Computed values

At the DFT (r2SCAN) level, SrAgAuGe (space group Imm2) shows a magnetic moment of 0.00 μB per atom. At the DFT (r2SCAN) level, the (112) surface plane of MgN2O4Sc2W (space group P1) shows a surface energy of 1.28 J/m². According to DFT (r2SCAN), Fe2Pd3Pt3 (space group R-3m) has a shear modulus of 83 GPa and a Young's modulus of 221 GPa. According to DFT (r2SCAN), N4Si2Ti (space group Fd-3m) has a bulk modulus of 281 GPa. At the r2SCAN+U level, Ir3O20Ru2Si2Ti3 (space group Cmm2) (remark: the magnetic order is undecided) shows a magnetic moment of 0.08 μB per atom. At the DFT (r2SCAN) level, CoAgGe (space group Pnma) shows a volume of 14.4 Å³ per atom. According to r2SCAN+rVV10, Ge3Pd4Te5 (space group R3) has a formation energy of -0.30 eV per atom. At the r2SCAN+rVV10 level, AgAsInO5 (space group C2/c) shows a volume of 13.8 Å³ per atom. At the GLLB-SC level, H6P2Si3 (space group I213) shows a calculated excess of the least direct gap over the band gap in GLLB-SC of 0.07 eV. According to DFT (r2SCAN), CaCu3Co2Ge2O12 (space group Pn-3) has a density of 6.22 g/cm³, a cohesive energy of 4.70 eV/atom and a states at Fermi level of 0.093 per eV per atom. At the DFT (r2SCAN) level, Nb6Mn6Ge4BSb (space group P-62m) shows a volume of 15.2 Å³ per atom. According to DFT (r2SCAN), Li4CoFeS4 (space group Cm) has a calculated least direct gap of 0.72 eV.